Calculated properties

Within r²SCAN, monoclinic ordered Ba₁.₅Sr₃.₅In₂ (C2/m) is found to have an average Bader volume per Ba atom of 39.0 Å³, an average Bader volume per Sr atom of 28.7 Å³ and an average Bader volume per In atom of 73.2 Å³.